First-principles data

When La5YIn6 intermetallic [#71] is calculated with PET-OMat-S (machine-learned potential), the bulk modulus is 48 GPa. We ran PBEsol on Sr2PdIn2Sn4 intermetallic [#139] and found that its bulk modulus is 53 GPa. We ran PBEsol on MgZr6Sn [P-6m2] and found that its bulk modulus is 99 GPa. We ran PET-OMat-S (machine-learned potential) on InGa4Bi intermetallic [#191] (remark: doubtful: it relaxed to a cell whose proportions differ from the given one's by over 8%) and found that its bulk modulus is 48 GPa. We ran MACE-MPA-0 (machine-learned potential) on Al3 Cu2 Rh1 Sc1 Zr2 [#38] and found that its bulk modulus is 102 GPa. When Ta3TiCu3 intermetallic [#187] is calculated with PET-OMAD-S (machine-learned potential), the bulk modulus is 169 GPa. When S2 Si1 Te3 Y6 [#12] is calculated with PBEsol, the bulk modulus is 76 GPa. When CuAgZnBr4 [P222] is calculated with r2SCAN, the bulk modulus is 22 GPa.